Calculated properties

Ba2Rh2Zn in R-3m, -2.4% biaxial strain in the (0001) plane / r2SCAN (remark: doubtful: two programs disagree under PBEsol) / ΔE vs. the undeformed cell 20.63 meV/atom
YSc2InN4 in Pmmm, +0.75% biaxial strain in the (010) plane / r2SCAN / ΔE vs. the undeformed cell 1.449 meV/atom / mean in-plane stress σ$_∥$ (positive = tensile) 2.792 GPa
B1 cesium fluoride, under uniaxial strain of -0.8% in the [001] direction / rSCAN / ΔE vs. the undeformed cell 1.567 meV/atom / longitudinal stress in uniaxial tension (+) or compression (−) -0.398 GPa
CdLiNaO$_2$ in C2/m, +1.5% equibiaxial strain in (001) / PBEsol / ΔE vs. the undeformed cell 2.152 meV/atom / mean in-plane stress σ$_∥$ (positive = tensile) 1.733 GPa
rutile tin dioxide in P4$_2$/mnm, -3.6% equibiaxial strain in (100) / LDA / ΔE vs. the undeformed cell 26.45 meV/atom / mean in-plane stress σ$_∥$ (positive = tensile) -9.867 GPa
CdZn3S3Te in Cm, +3% uniaxial strain along [100], other dimensions held / Stillinger-Weber (force field) / ΔE vs. the undeformed cell 7.954 meV/atom / longitudinal stress in uniaxial tension (+) or compression (−) 3.554 GPa
SrTiO$_3$ (STO) in R$\bar{3}$, +3% equibiaxial strain in (10$\bar{1}$0) / PBEsol / ΔE vs. the undeformed cell 14.23 meV/atom / mean in-plane stress σ$_∥$ (positive = tensile) 5.672 GPa
Ga$_2$TeS in P6$_3$mc, +2.4% equibiaxial strain in (0001) / MACE-MPA-0+D3(BJ) (machine-learned potential) / ΔE vs. the undeformed cell 6.610 meV/atom / mean in-plane stress σ$_∥$ (positive = tensile) 1.708 GPa
zinc-blende beryllium sulfide, under biaxial strain of -1.5% in the (111) plane, other dimensions fixed / PBEsol / ΔE vs. the undeformed cell 5.208 meV/atom / mean in-plane stress σ$_∥$ (positive = tensile) -3.975 GPa
CaCu4As2 in R-3m, +2.25% shear strain between [0001] and [1-100] / PET-OMAD-S (machine-learned potential) / ΔE vs. the undeformed cell 0.467 meV/atom / tangential stress 0.430 GPa
Sr2CuO3 in Immm, +2% uniaxial strain along [001], other dimensions held / PET-MAD-S 1.6 (machine-learned potential) / ΔE vs. the undeformed cell 3.572 meV/atom / longitudinal stress in uniaxial tension (+) or compression (−) 3.804 GPa
InAlSb2 in P-4m2, -0.8% biaxial strain in the (001) plane / PET-MAD-S 1.6+D3(BJ) (machine-learned potential) / ΔE vs. the undeformed cell 0.827 meV/atom / mean in-plane stress σ$_∥$ (positive = tensile) -0.524 GPa